NaMgF3 in Cmcm was studied in DFT (r2SCAN), where its crystal density equals 3.18 g cm⁻³, its ΔE vs. competing phases equals 28 meV/atom and its cohesive energy per atom equals 4.57 eV/atom. In experiments on NaMgF3 (neighborite, Pnma), the density is 3.058 g/cm³ (X-ray density).
Within DFT (r2SCAN), Cu₂ZnSiTe₄ in Pmm2 (temperature: 600, doping: 20) is found to have a conductivity effective mass at an electron concentration of 10²⁰ cm⁻³ and 600 K of 0.41 m_0, an n-type Fermi surface complexity factor N_v*K* at 10²⁰ cm⁻³ and 600 K of 2.8, a conductivity effective mass at a hole concentration of 10²⁰ cm⁻³ and 600 K of 0.64 m_0, a p-type Fermi surface complexity factor N_v*K* at 10²⁰ cm⁻³ and 600 K of 1.7 and a two-signed Seebeck coefficient S (T = 600 K) of 36 μV/K.
Within r2SCAN+rVV10, TeO₂ in I4₁/a is found to have a formation enthalpy of -0.97 eV/atom. As measured, TeO2 (P41212) has a formation enthalpy of -77.69 kcal/mol, or -1.123 eV/atom (298 K).
Within DFT (r2SCAN), HfSb in P6₃/mmc is found to have a formation enthalpy of -0.59 eV/atom.
ThMn₂Al₃ in P6/mmm was studied in DFT (r2SCAN), where its maximum local magnetic moment equals 3.42 μB, its saturation magnetic polarisation J_s equals 0.72 T, its absolute spin polarisation at the Fermi level equals 47 % and its energy change from FM to the most stable non-FM ordering equals 68 meV per magnetic atom.
Within r2SCAN+rVV10, Sr₃GeN in Cmcm is found to have a crystal density of 4.35 g cm⁻³, a ΔE vs. competing phases of 77 meV/atom, a cohesive energy per atom of 3.60 eV/atom and a total density of states (TDOS) at E_F of 0.21 per eV per atom.
ThSc₃PbBi₃ in R3m was studied in isotropic Eliashberg theory in PBEsol, where its T_c (isotropic Migdal–Eliashberg) equals 0.0 K.
Within DFT (r2SCAN), CaY₃Co₂ in P3m1 is found to have a crystal density of 4.16 g cm⁻³, a ΔE vs. competing phases of 36 meV/atom, a cohesive energy per atom of 4.03 eV/atom and a total density of states (TDOS) at E_F of 0.50 per eV per atom.
ScTaO4 in Cmmm was studied in DFT (PBEsol), where its calculated minimum direct band gap equals 2.60 eV.
Within r2SCAN+rVV10 with independent particles and HSE06's gap, PtBrCl₂ in C2/m is found to have a high-frequency dielectric constant ε_∞ in the independent-particle approximation of 7.19, a difference in optical absorption threshold between polarizations of 0.27 eV, a photovoltaic efficiency limit for an absorber thickness of 500 nm of 18.0 % and an absorption coefficient at 589 nm of 18.23 per μm.
TiFe in Pm3̄m was studied in phonons alone in r2SCAN, at 300 K, where its electron mean free path λ (300 K) equals 37.9 nm.
BaHg₂In₆ in P4/mmm (wavelength: 633, thickness: 10) was studied in DFT (PBEsol), where its minimum ħω_p over polarizations equals 4.42 eV, its principal plasma energy ratio ħω_p,mid/ħω_p,max equals 1, its reflectance (633 nm) equals 82 %, its Q_LSP (−ε′/ε″) at 633 nm equals 1.32, its CIE L* equals 92 and its a* value equals 1.
Within PBE, from the optical spectrum, Y2AlSi2 in Immm (wavelength: 300, thickness: 10) is found to have a ħω_p (Drude) of 4.02 eV.
Within anisotropic Eliashberg theory in r2SCAN, YSn2 in Cmcm is found to have a T_c (anisotropic Eliashberg, r2SCAN) of 0.4 K.
BeSi₂CN₂ in Cm was studied in DFT (r2SCAN), where its ΔE vs. competing phases equals 108 meV/atom.
ZrCoH6 in F-43m was studied in DFT (r2SCAN), where its formation enthalpy equals -0.26 eV/atom.
BiNbO₄ in P1̄ (temperature: 300) was studied in DFT (r2SCAN), where its LTC in the direction of easiest heat flow at 300 K from the phonon Boltzmann equation at the r2SCAN level equals 1.97 W m⁻¹ K⁻¹, its Tr(κ_L)/3 of the isotopically pure material at 300 K (BTE, r2SCAN functional) equals 1.82 W m⁻¹ K⁻¹, its fractional four-phonon contribution to the inverse lifetime of heat-carrying phonons at 300 K from Boltzmann transport theory at the r2SCAN level equals 11 % and its phonon MFP at 50% of cumulative κ_L at 300 K from the Boltzmann transport equation with r2SCAN equals 11.3 nm.
Within DFT (r2SCAN), RbLaO₂ in R3̄m is found to have a crystal density of 5.38 g cm⁻³, a ΔE vs. competing phases of -102 meV/atom and a cohesive energy per atom of 5.42 eV/atom.
Within Boltzmann equation in r2SCAN+rVV10, TaOIBr in C2/m (temperature: 300) is found to have a directionally averaged lattice thermal conductivity κ_L at 300 K from the r2SCAN phonon BTE of 10.47 W m⁻¹ K⁻¹.
ordered Mg₀.₄Zn₀.₆Pd in Pmmm was studied in DFT (PBEsol), where its cell volume per atom equals 14.4 Å³ per atom.
Ta2W in I4/mmm was studied in DFT (PBEsol), where its logarithmically averaged phonon energy ħω_log equals 13.7 meV, its London penetration depth λ_L in the clean limit equals 34 nm, its ξ_clean equals 369 nm, its superconducting gap anisotropy on the Fermi surface equals 61 % and its twice the first moment of the Eliashberg function α²F(ω) equals 142 meV².
Mg2PbBi2 in P-3m1 was studied in r2SCAN+rVV10, where its effective mass of electrons equals 0.10 m_0.
Within DFT (LDA), Sc₂TcIn in Fm3̄m is found to have a magnetic moment per atom of 0.00 μB/atom.
Within DFT (r2SCAN), GdIr₄B₄ in P4₂/n is found to have a formation enthalpy of -0.62 eV/atom.